Computed values

[PBE0-D3(BJ)//ωB97X-D3(BJ)] gaseous Ta(OH)3, name: trihydroxotantalum (remark: not checked against measurements; the ion is at best metastable): adiabatic electron affinity = 0.03 eV, negative-ion vertical detachment energy = 0.74 eV